| formula | space group | case | method | remark | result |
|---|---|---|---|---|---|
| trigonal KInW2O8 | P-3m1 | neutral O-site vacancy (3-fold site), 36 atoms per supercell, pure elements as reference | r2SCAN | - | energy of formation 4.69 eV |
| triclinic Pb4Sn2Se3Te3 | P1 | neutral antisite Te on the Se sublattice (site 2 of 3), 24 atoms per supercell, pure elements as reference | LDA | doubtful: it includes the strain energy of another functional's geometry | energy of formation 0.35 eV |
| hexagonal W2N3 | - | O dopant on a N site (3-fold site), 1-in-24 replacement | r²SCAN+rVV10 | - | substitution energy E_sub -3.15 eV |
| (11-20)-oriented rhombohedral CaMgAu2 surface | R-3m | 11.6 Å thick | r2SCAN | - | E_vac − E_F 3.55 eV |
| tetragonal ZrCoSi | P4/nmm | As dopant on a Si site, 1-in-8 replacement | LDA | - | density of electronic states g(E) within roughly 0.4 eV on either side of the Fermi level 0.716 states/eV per atom |
| tetragonal WPd4 | I4/m | - | PET-OMat-S (machine-learned potential) | - | C44 118.9 GPa; ν_VRH 0.327; polycrystalline longitudinal sound velocity 4.795 km s⁻¹; speed of sound (shear waves, polycrystal) 2.432 km s⁻¹; Debye temperature (elastic) 328.0 K |
| (11-20)-oriented trigonal BaCaAg2Zn2 surface | P-3m1 | 9.3 Å thick | GAM | doubtful: it includes the strain energy of another functional's geometry | surface energy γ 0.57 J m⁻² |
| monoclinic Zn3PBrI2 | Pm | neutral I-site vacancy (3-fold site), 28-atom supercell | r2SCAN | - | calculated width of the largest electronic gap close to E_F 0.752 eV; calculated energy separation between the highest filled and lowest empty states 0.752 eV |
| (001)-oriented CrB-type SrGe surface | - | 6.2 Å thick | vdW-DF3-opt2 | doubtful: it includes the strain energy of another functional's geometry | surface energy γ 0.80 J m⁻² |
| (100)-oriented tetragonal CaPdCuGa2 surface | I-4m2 | 4.2 Å thick | r2SCAN | - | E_vac − E_F 3.83 eV |
| monoclinic CaSeO3 | P21/c | Sb dopant on a Se site, 1-in-8 replacement | LDA | doubtful: it includes the strain energy of another functional's geometry | substitution energy E_sub 0.51 eV |
| monoclinic VPt2S4Te2 | C2/m | freestanding sheet, N = 2 layers | r²SCAN+D3(BJ) | doubtful: the cells may differ in a second way, such as a distortion that only some of them made, so their differences needn't come from the stated change | E_vac − E_F 5.17 eV |